First-principles data

When a Co-on-As substitution (Co_As) in monoclinic As₂Te₃ (Wyckoff position 4i, 6-fold coordinated by Te, average bond length 2.88 Å) is calculated with r2SCAN+rVV10, the Bader charge of the Co atom (defect charge 0) is 0.26 e.
We ran r2SCAN on Co on C's site in Si2CN4 (space group Aea2) (remark: this charge state isn't settled) and found that its Bader charge of the Co atom (defect charge +1) is 1.27 e and its Bader charge of the Co atom (defect charge -1) is 0.92 e.